Computed values

Q: What does r²SCAN ΔSCF on r²SCAN+rVV10 geometries give for a C atom (bonded to 2 F and 2 C; C-F 1.33 Å, C-C 1.57 to 1.58 Å; one of 3 alike) of intact adsorbed octafluorocyclobutane on clean β-Si₃N₄(0001) surface (coverage 0.67 per nm²) (remark: not checked against measurements; the surface is metastable, as it has a lower form; at best metastable, as a reacted form is lower; less sure, as electrons probably drifted into a level that the hole pulls down)?
A: The core-level C 1s binding-energy shift (relative to C bonded to 2 F and 2 C in gaseous C4F8) is -0.22 eV and the final-state (screening) part of the C 1s shift (relative to C bonded to 2 F and 2 C in gaseous C4F8) is -1.08 eV.

Q: What does ωB97X-D3(BJ) give for the gas-phase oxidative addition Rh(hfac)(CO) + HI → RhH(hfac)I(CO) (hfac: hexafluoroacetylacetonate)?
A: The Hirshfeld stockholder charge of the first reactant's rhodium atom is 0.31 e, the I–H bond length (reacting bond, second reactant) is 1.61 angstrom, the BO_Mayer(I–H) of the reacting bond in reactant 2 is 0.99 and the q_Hirshfeld(I) in reactant 2 is -0.06 e.

Task: estimate the optB88-vdW//rev-vdW-DF2 result for the step SiHCl₃* → SiHCl₂* + Cl* on Cp-precovered CoSi(100) (Co/Si termination, 1.9 Cp nm⁻²) (1.56 nm² cell) (remark: the same calculation in rev-vdW-DF2 missed its lab check on clean surfaces' barriers; DFT didn't follow the whole path; it binds differently on the clean surface; the clean surface's cell may differ in width).
Answer: change in apparent activation energy relative to the clean surface, both measured from the gas phase 0.51 eV

Task: estimate the r²SCAN+rVV10 result for a C atom (in C5H5MgO3; bonded to H and 2 C; C-C 1.34 to 1.47 Å) of the adsorbed product of the step O-Mg(C5H5)* + O3 → O-Mg(C5H5O3)* (earlier: MgCp2 binds at O-H and loses Cp as CpH) on α-cristobalite SiO₂(101) with 4.9 Q³ silanols/nm² (coverage 0.61 per nm²) (remark: the product may have lower forms).
Answer: interatomic distance between bonded C and H atoms 1.09 angstrom and vertical position with respect to the top non-H surface atom prior to adsorption 2.9 angstrom

Task: estimate the LAK on r²SCAN geometries result for an O atom (bonded to 1 Ga and 3 Zn; 3.13 Å from the defect) at an O vacancy (charge 0; the missing O was bonded to 1 Ga and 2 Zn; nearest metals Ga at 1.5 Å, Zn at 1.5 Å, Zn at 2.2 Å, Zn at 3.2 Å and Zn at 3.6 Å) in amorphous GaZnO_x (Ga/Zn = 1/5) (remark: such values missed their lab check; a learned potential made the glass).
Answer: nuclear quadrupole coupling constant C_Q of ¹⁷O 1.65 MHz

Q: What does ωB97M-V/SMD//B3LYP-D4 give for cleavage of the Si–O bond of Si(CH₃)₂(OH)–OSiH₃ in water by HO₂⁻ acting without breaking its own O–O bond (cluster model of a low-k organosilicate dielectric) (3 further explicit waters, etchant at 1 mol/L, associative path) (remark: this method missed its lab check)?
A: The gas-phase electronic energy component of the Gibbs free energy of activation at 25 °C is 21.4 kJ/mol, the implicit solvation contribution to the free energy barrier at 25 °C is 24.6 kJ/mol, the zero-point correction to the Gibbs free energy barrier at 25 °C is 3.6 kJ/mol, the thermal enthalpy term ΔH‡_therm of the Gibbs energy of activation at 25 °C is -3.6 kJ/mol and the entropy correction (-TΔS) to the Gibbs activation energy at 25 °C is 10.5 kJ/mol.

Task: estimate the rev-vdW-DF2 result for the reaction Al(iPr-amd)(C2H5)2* → Al(iPr-amd)(C2H5)* + C2H5* on Al/Cu-terminated η2-CuAl(001) (axes b < c < a) (iPr-amd: N,N'-diisopropylacetamidinate) (remark: this method missed its lab check; the barrier may be too low, as DFT didn't follow the whole path).
Answer: activation energy from the adsorbed reactant 0.12 eV and ETS relative to the gas-phase reactant -1.13 eV

Task: estimate the rev-vdW-DF2 result for an ordered monolayer of the phosphonic acid C12H11O3P (R-PO(OH)2 → RPO3H* + ½ H2, R = biphenyl-4-yl) on bare Pt(111) (3.75 molecules per nm², 1 per cell).
Answer: average number of bonds to the surface 2 per molecule and mean molecule–substrate oxygen–platinum bond distance 2.16 angstrom

Task: estimate the BEEF-vdW on rev-vdW-DF2 geometries result for an ordered monolayer of the carboxylic acid C13H26O2 (R-COOH → RCOO* + ½ H2, R = dodecyl) on bare Re(0001) surface (5.08 molecules per nm², 1 per cell) (remark: this kind of calculation missed its lab check; such changes were mostly too negative).
Answer: work-function modification Δϕ due to the coating -1.75 eV

Q: What does r2SCAN meta-GGA give for an H atom (neighbours Ga at 1.54 Å (which has 3 O); nearest O at 2.68 and 2.71 Å) at an O vacancy holding one H (charge -1; as H on metal; the missing O was bonded to 1 Ga and 3 Zn; nearest metals Zn at 1.8 Å, Zn at 1.9 Å, Zn at 1.9 Å, Ga at 2.3 Å and Zn at 3.2 Å) in amorphous GaZnO_x (Ga/Zn = 1/2) (remark: such values missed their lab check, which had only other elements; a learned potential made the glass; metals trap two of the electrons, and in HSE06 such forms are almost never as stable as charge +1)?
A: The quadrupolar coupling C_Q(²H) is 0.080 MHz and the EFG tensor asymmetry is 0.04.

Task: estimate the HSE06 on r²SCAN geometries result for an O atom (bonded to 1 In and 2 Ga; 3.26 Å from the defect) at an O vacancy holding one H (charge -1; as H on metal; the missing O was bonded to 3 Ga; nearest metals Ga at 1.5 Å, Ga at 2.1 Å, Ga at 2.4 Å, Ga at 3.7 Å and Ga at 3.8 Å) in amorphous oxide with a metal composition of In:Ga:Zn = 1:4:1 (remark: such values missed their lab check; a learned potential made the glass; metals trap two of the electrons, and in HSE06 such forms are almost never as stable as charge +1).
Answer: nuclear quadrupole coupling constant C_Q of ¹⁷O 4.11 MHz

Task: estimate the BEEF-vdW on rev-vdW-DF2 geometries result for an ordered monolayer of the carboxylic acid C8H8O2 (R-COOH → RCOO* + H*, R = benzyl, H* on a surface anion) on bare (101) surface of anatase TiO₂ (2.58 molecules per nm², 1 per cell) (remark: not checked against measurements).
Answer: grafting energy per molecule from the vapour onto the ungrafted surface (favourable when negative) -1.27 eV